KPbTiCl₆ [Cc, no. 9] by r2SCAN+U+rVV10 => hole mass (at 2° from a) 4.5 m_e
high-pressure spodumene (LiAlSi₂O₆) by DFT (r2SCAN) => hole mass (at 6° from the normal to the ab plane) 3.1 m_e, hole mass (along b) 6.0 m_e, hole mass (at 6° from a) 21 m_e
AlVO₃ [P1, no. 1] by r2SCAN+U => hole mass (at 2° from b) 34 m_e
MgMo₂O₇ (magnesium dimolybdate) [P2₁/c, no. 14] by DFT (r2SCAN) => hole mass (along c) 10 m_e, hole mass (along b) 15 m_e
Na₃Tl₃VCl₈ [R3̄m, no. 166] by r2SCAN+U+rVV10 => hole mass (in the ab plane) 9.6 m_e, hole mass (along c) 4.3 m_e
Ca3Ce2ZrP6 [C2/m] by DFT (r2SCAN) => hole mass (along b) 0.83 m_e, hole mass (along a) 0.84 m_e, hole mass (normal to the ab plane) 1.2 m_e
CdC₂O₄·3H₂O [P1̄, no. 2] by r2SCAN+rVV10 => hole mass (at 4° from [101]) 3.1 m_e, hole mass (at 24° from [11−1]) 8.9 m_e, hole mass (at 17° from the normal to the ac plane) 15 m_e
C₁₂H₁₄N₂OS [P1̄, no. 2] by r2SCAN+rVV10 => hole mass (at 18° from b) 4.2 m_e, hole mass (at 12° from [10−1]) 20 m_e, hole mass (at 27° from [111]) 32 m_e
Cu₃O₂F₂ [P2₁/c, no. 14] by DFT (r2SCAN) => hole mass (along b) 2.5 m_e, hole mass (at 15° from the normal to the bc plane) 2.7 m_e, hole mass (at 15° from c) 9.4 m_e
KNaSO4 [P3m1] by DFT (r2SCAN) => hole mass (in the ab plane) 7.1 m_e, hole mass (along c) 6.7 m_e
C₆H₄N₂Se [P2₁/c, no. 14] by r2SCAN+rVV10 => hole mass (along [101]) 4.4 m_e, hole mass (along b) 6.2 m_e, hole mass (at 21° from [10−1]) 27 m_e
Ca₂FeO₃Cl [P4/nmm, no. 129] by r2SCAN+U => hole mass (in the ab plane) 0.92 m_e